First-principles data

Q: What does r²SCAN give for a pair made of a fluorine dopant on a carbon site and an arsenic dopant on a silicon site (FC–AsSi) in 4H-silicon carbide in P63mc, #186 (4H polytype, charge 0, C1 symmetry, atom: the defect's F, with 2 Si as neighbours)?
A: The Si-F-Si angle is 162 degrees.